According to HSEsol, W2IrRh intermetallic [P4/mmm] has a lowest zone-center optical phonon frequency (negative if imaginary) of 121.2 cm⁻¹.